Computed values

Ca2SnSe4 in Pbam / r2SCAN+SOC / electron band mass: 0.31 m₀
MgCd4S3Se2 in Cm / r²SCAN / electron band mass: 0.16 m₀
RaAg2SnS4 in I222 / SCAN / electron band mass: 0.29 m₀
Ga5P2As2Sb in C2 / PBEsol+D3(BJ) / electron band mass: 0.06 m₀
Ca2V2O7 in C2/m / r²SCAN (remark: doubtful) / electron band mass: 2.07 m₀
KBa2BiO5 in Immm / PBEsol / electron band mass: 0.72 m₀
BiSF in Pnma / rVV10 / electron band mass: 0.49 m₀
InAlS3 in Cmc2_1 / r2SCAN+D3(BJ) / electron band mass: 0.37 m₀